{"formula": "the reaction CH3CH* → CH3* + CH* on Al/Ir-terminated IrAl(110)", "xc": "harmonic transition-state theory on rev-vdW-DF2", "remark": "this method missed its lab check on barriers", "base-10 logarithm of the forward reaction rate constant in s⁻¹ at 200 °C": -0.3, "base-10 logarithm of the forward reaction rate constant in s⁻¹ at 300 °C": 2.1, "base-10 logarithm of the forward reaction rate constant in s⁻¹ at 400 °C": 3.7, "log10 kb (s⁻¹ per site, unit coverages) at 300 °C": 3.0}
{"formula": "OH-terminated SiO2(101) (α-cristobalite, single silanols, 4.9 OH nm⁻²)", "case": "etch step (*O)3SnF + HF(g) → (*O)2SnF2···*OH (HF adding across the Sn-O back bond; Sn in place of the reacting Si atom), periodic slab with a lateral area of 1.63 nm²", "xc": "HSE06-D3(BJ)//r2SCAN+rVV10 with a CCSD(T) cluster correction", "remark": "not checked against measurements", "reaction energy ΔEr (product relative to isolated reactants) [eV]": -0.68}
{"formula": "the reaction CCCC* → 2 C2* on Rh(111)", "xc": "RPBE//rev-vdW-DF2", "remark": "not checked against measurements", "energy of reaction with all species adsorbed separately [eV]": 0.16}
{"formula": "clean W(110)", "case": "reaction Mo(C6H6)2 → C12H11Mo* + H* (by C-H scission) at a full inhibitor layer of butanethiol (bound by BuSH → C4H9* + S* + ½ H2; 2.7 per nm²), less one molecule per cell,, lateral cell area: 1.48 nm²", "xc": "rev-vdW-DF2//r2SCAN+rVV10", "remark": "not checked against measurements; a spectator ligand has slipped on or left its metal; a structure isn't fully relaxed; other bonds change too; the inhibitors move aside, over an unknown barrier", "reaction energy from the separated reactants to the adsorbed products [eV]": -2.57}
{"formula": "CuAu-ordered GaAlAs2", "sg": "P-4m2", "case": "Ti on Al's site, an ordered alloy", "xc": "HSE06", "remark": "less sure for a partly filled d or f shell; this method missed its lab check", "charge-state transition level (1+/0) referenced to the VBM [eV]": 0.47, "charge-state transition level (1+/0) under the CBM [eV]": 1.37, "charge-state transition level (0/1−) referenced to the VBM [eV]": 1.45, "charge-state transition level (0/1−) under the CBM [eV]": 0.40}
{"formula": "bare a-Al2O3", "case": "Ti atom (in Cl3Ti; bonded to 3 Cl, and to 2 O of the surface) of reacted TiCl4 (split into Cl3Ti (on Al and O) and Cl (on Al)), θ = 0.90 nm⁻²", "xc": "r2SCAN on r2SCAN+rVV10 geometries", "remark": "one small patch, and a learned potential made the glass; other products may be lower", "ground-state QTAIM charge of Ti [e]": 2.10}
{"formula": "gas-phase reaction Ru(thd)2(CO)2 → Ru(thd)2(CO) + CO", "case": "thd: 2,2,6,6-tetramethyl-3,5-heptanedionato", "xc": "ωB97M(2)//PBE0-D3(BJ)", "remark": "this method missed its lab check", "bond dissociation energy at 298 K (as an enthalpy) [kJ mol⁻¹]": 179.8}
{"formula": "Si(111) with one H on each top Si atom", "case": "etch step H2O2(g) → H2O (near the surface, with no covalent bond to it) + O (on its neighbour Si and the site's own Si), with the surface's Si-Si (the named bond) parted (the first reaction of H2O2 near the Si-Si back bond of (*Si)3SiH), lateral cell area of 1.15 nm²", "xc": "HSE06-D3(BJ)//r2SCAN+rVV10", "remark": "r2SCAN+rVV10 missed its lab check on barriers; a structure isn't fully relaxed; another bond may react more easily", "energy barrier from the adsorbed state [eV]": 1.37, "transition-state energy relative to the separated reactants [eV]": 1.20, "Ea,rev [eV]": 5.62, "overall energy barrier (largest energy rise from any state to any later state) [eV]": 1.37}
{"formula": "Ge–O bond cleavage in GeCl2(OH)-OGeH3 (a cluster model of GeO2) by HCl in aqueous solution", "case": "associative mechanism, 3 additional explicit waters, preformed etchant complex at 1 mol/L", "xc": "PBE0-D3(BJ)/SMD//B3LYP-D4", "remark": "this method missed its lab check", "Gibbs free energy barrier at 25 °C (largest rise from the reactants or any preceding minimum) [kJ mol⁻¹]": 44.6, "log10 of the pseudo-first-order Eyring rate constant per bond in s⁻¹ at 25 °C and 1 mol/L preassociated etchant": 5.0}
{"formula": "O⁻ production by DEA to gas-phase VO(NH2)2 with V(NH2)2 as the neutral fragment", "xc": "r2SCAN-D4//ωB97X-D3(BJ)", "remark": "not checked against measurements", "minimum energy thermochemically required for the reaction at 0 K [eV]": 5.52}
{"formula": "cubic Mo3Al", "sg": "Pm-3n", "case": "freestanding 0.93-nm-thick (100)-oriented thin film, 7-layer slab, Al/Mo-terminated on both sides, transport along the lower-conductivity in-plane <100> direction at 300 K", "xc": "PBEsol on rescaled r2SCAN geometries", "remark": "not checked against measurements", "ballistic conductance per unit width G/W [G₀/nm]": 7.51, "ballistic electrical conductance divided by cross-section area [×10¹⁵ S/m²]": 0.631, "bulk-normalized ballistic conductance per area": 1.13, "bulk-normalized conductivity (CRTA, same τ as bulk)": 0.874}
{"formula": "ilmenite-type SmScO3", "case": "stress-free", "xc": "PBEsol", "remark": "not checked against measurements; the ilmenite-type cell's phonons weren't tested", "energy difference ΔE relative to the perovskite structure [meV per formula unit]": 459.8}
{"formula": "aqueous cleavage of the Si-C bond of Si(OH)3-CH2OH (a cluster model of a low-k film, as made or after a plasma) by HF", "case": "associative pathway, 3 additional explicit waters, etchant concentration 1 mol/L", "xc": "ωB97M-V/SMD//B3LYP-D4", "remark": "this method missed its lab check; the change with temperature is unreliable", "Gibbs free energy barrier at 80 °C (largest rise from the reactants or any preceding minimum) [kJ mol⁻¹]": 163.5, "base-10 logarithm of the per-bond Eyring rate in s⁻¹ at 80 °C and an etchant concentration of 1 mol L⁻¹": -11.3}
{"formula": "W atom occupying an Hf site in amorphous Hf41Si11N48", "case": "site-averaged", "xc": "RPBE on r2SCAN geometries", "remark": "not checked against measurements; a learned potential made the glass", "substitutional formation energy referenced to bulk W and bulk Hf [eV]": 3.07}
{"formula": "Y-doped rocksalt AlN with 4.17% of the cation sites substituted", "case": "zero stress, one Al46Y2N48 special quasirandom structure (SQS)", "xc": "r2SCAN", "remark": "not checked against measurements", "lattice constant a [Å]": 4.089}
{"formula": "C2H3F⁺ + H + 2e⁻ channel in electron ionization of gaseous CH2FCH2", "case": "parent molecule: 2-fluoroethyl radical", "xc": "r2SCAN-D4//ωB97X-D3(BJ)", "remark": "not checked against measurements", "minimum energy thermochemically required for the reaction at 0 K [eV]": 11.54}
{"formula": "a-GaZnO (Ga:Zn = 1:1)", "case": "Ga atom (neighbours O at 1.77, 1.88, 1.90 and 1.92 Å; nearest metal Ga at 2.79 Å; 2.38 Å from the defect) at an O vacancy holding two H (charge +1; as two H on metals; the missing O was bonded to 2 Ga and 1 Zn; nearest metals Ga at 2.0 Å, Zn at 2.0 Å, Ga at 2.4 Å, Zn at 3.1 Å and Ga at 3.2 Å)", "xc": "HSE06 on r2SCAN geometries", "remark": "a learned potential made the glass; the structure isn't a minimum in HSE06; this method's Ga and In couplings were 30 to 70% too small in two measured radicals; the isotropic part lacks core polarization; this form is never the stable one in HSE06", "⁶⁹Ga isotropic hyperfine coupling constant [MHz]": -21.7, "principal value of A(⁶⁹Ga) with the smallest magnitude [MHz]": -17.3, "⁶⁹Ga hyperfine tensor eigenvalue of second-largest magnitude [MHz]": -23.5, "⁶⁹Ga HFC tensor principal value of greatest magnitude [MHz]": -24.3}
{"formula": "low-density a-InGaZnO4 model with ρ = 4.75 g·cm⁻³", "case": "O atom (bonded to 2 In and 1 Zn; 3.18 Å from the defect) at an O vacancy holding one H (charge -1; as H on metal; the missing O was bonded to 1 In, 1 Ga and 1 Zn; nearest metals Zn at 1.6 Å, Ga at 2.0 Å, In at 2.5 Å, Ga at 3.2 Å and Zn at 3.7 Å)", "xc": "LAK on r2SCAN geometries", "remark": "such values missed their lab check; a learned potential made the glass; metals trap two of the electrons, and in HSE06 such forms are almost never as stable as charge +1", "¹⁷O quadrupolar coupling constant C_Q [MHz]": 5.18}
{"formula": "amorphous indium gallium zinc oxide with an atomic ratio of In:Ga:Zn = 1:3:6", "case": "O atom (neighbours Ga at 1.82 Å (which has 4 O), Ga at 1.86 Å (3 O), Zn at 1.99 Å (4 O); 2.97 Å from the defect) at an O vacancy holding one H (charge 0; as H on metal; the missing O was bonded to 1 In, 2 Ga and 1 Zn; nearest metals Ga at 1.7 Å, Ga at 1.9 Å, Zn at 1.9 Å, In at 2.6 Å and Ga at 3.2 Å)", "xc": "r2SCAN", "remark": "not checked against measurements; a learned potential made the glass; this form is never the stable one in HSE06", "¹⁷O Fermi contact term [MHz]": -46.6, "principal ¹⁷O hyperfine coupling constant of smallest magnitude [MHz]": -31.7, "principal ¹⁷O HFCC (middle in magnitude) [MHz]": -32.0, "¹⁷O hyperfine tensor eigenvalue of greatest magnitude [MHz]": -76.1}
{"formula": "2H-WS2", "sg": "P63/mmc", "case": "Zn on W's site, with the pure elements as reservoirs", "xc": "HSE06", "remark": "a hybrid suits this metal reservoir poorly; not checked against measurements", "formation energy at the VBM for charge state 0 [eV]": 5.42}
{"formula": "Ga-doped Al(111) (one substitutional dopant, site 2.4 Å below the surface)", "xc": "RPBE on rescaled rev-vdW-DF2 geometries", "remark": "the same calculation in rev-vdW-DF2 missed its lab check on pure metals", "ΔE_sub (Ga from GaH3(g) − 3/2 H2(g), Al to Al(s)) [eV]": -1.07, "impurity segregation energy, E(this site) − E(same site type 4.7 Å deep) [eV]": -0.02}
{"formula": "Co(CO)3(a) → Co(CO)2(a) + CO(a) at the Si-terminated CoSi2(111) surface", "xc": "optB88-vdW//rev-vdW-DF2", "remark": "this method puts whole depositions too far uphill", "energy of reaction with all species adsorbed separately [eV]": -0.84}
{"formula": "aqueous-phase hydrolysis of the Si-O linkage by water in the Si(OH)3-OSiH3 cluster representing SiO2", "case": "associative route in pure H₂O, 3 explicit waters in addition to the reactants", "xc": "DLPNO-CCSD(T)/CBS//B3LYP-D4 plus ωB97M-V/SMD solvation", "remark": "this method missed its lab check", "ΔGRC relative to isolated reactants (T = 25 °C) [kJ mol⁻¹]": 13.2, "ΔG for forming the first intermediate, an adduct, from the separate reactants at 25 °C [kJ mol⁻¹]": 61.1, "Gibbs free energy change from the separated reactants to the second intermediate, an adduct, at 25 °C [kJ mol⁻¹]": 95.3, "free energy of adduct intermediate IM3 with respect to the isolated reactants at 25 °C [kJ mol⁻¹]": 79.8, "ΔG‡ of TS4 (Si–O bond scission) measured from the separated reactants at 25 °C [kJ mol⁻¹]": 81.7, "G_rel of the product complex (25 °C, reference: infinitely separated reactants) [kJ mol⁻¹]": 27.4}
{"formula": "the reaction SiBr* → Br* + Si* on Mo(321)", "xc": "optB88-vdW//rev-vdW-DF2", "remark": "not checked against measurements", "energy of reaction with all species adsorbed separately [eV]": -2.13}
{"formula": "a-InZnO (In:Zn = 1:5)", "case": "O atom (bonded to 1 In and 3 Zn; 2.47 Å from the defect) at interstitial H (charge +1; as a hydroxyl; nearest metals Zn at 2.4 Å, Zn at 2.4 Å, Zn at 2.6 Å, Zn at 2.7 Å and Zn at 2.7 Å)", "xc": "LAK on r2SCAN geometries", "remark": "such values missed their lab check; a learned potential made the glass", "¹⁷O quadrupolar coupling constant C_Q [MHz]": 2.89}
{"formula": "inward diffusion of H at the Ru(0001) surface", "case": "the most weakly bound atom of an adsorbed layer of 15.7 H atoms/nm² (9 per cell), with the others left on the surface, from its most stable site on the surface to that up to 2.15 Å deep", "xc": "BEEF-vdW on rescaled rev-vdW-DF2 geometries", "remark": "not checked against measurements", "overall electronic energy barrier (w/o ZPVE) [eV]": 0.90}
{"formula": "unsupported 6-cation-layer Hf0.5Zr0.5O2 (100) slab cleaved from the antipolar Pbca phase", "case": "indexing cell 10.0 × 5.2 × 5.1 Å, alternate-plane Hf/Zr order, substitution per face: 1 × (2 F for one O) per 27 Å²", "xc": "r2SCAN+rVV10", "remark": "not checked against measurements", "⟨M–O⟩ bond length of 4-coordinated surface O atoms [Å]": 2.20, "average Bader charge on surface O atoms bonded to 4 cations [e]": -1.35}
{"formula": "a free-standing (011) film of 8 cation layers cut from monoclinic (P21/c) ZrO2", "case": "with 1 × (O added as a peroxide) on each face per 38 Å² cell", "xc": "one-shot HSE06 on r2SCAN+rVV10 orbitals and geometries", "remark": "this method missed its lab check; the k-mesh can miss a band edge", "average bulk-referenced IP of the two surfaces [eV]": 7.99}
{"formula": "gas-phase dissociation SiH2(nPr) → SiH(nPr) + H", "xc": "ωB97M-V//ωB97X-D3(BJ)", "remark": "not checked against measurements", "bond strength (BDE, 0 K) [eV]": 2.73}
{"formula": "the gas-phase dissociative electron attachment e⁻ + InMe2(GeH3) → InMe2⁻ + GeH3", "xc": "PBE0-D3(BJ)//ωB97X-D3(BJ)", "remark": "not checked against measurements", "minimum energy thermochemically required for the reaction at 0 K [eV]": 1.42}
{"formula": "gas-phase negative ion formation via e⁻ + CFBr3 → CBr3⁻ + F", "xc": "r2SCAN-D4//ωB97X-D3(BJ)", "remark": "not checked against measurements", "minimum energy thermochemically required for the reaction at 0 K [eV]": 2.05}
{"formula": "the gas-phase silylation TaCl5 + Si2H6 → Ta(SiH3)Cl4 + SiH3Cl", "xc": "CCSD(T)//ωB97X-D3(BJ)", "remark": "not checked against measurements", "ΔrH(298 K) [kJ mol⁻¹]": 30.6}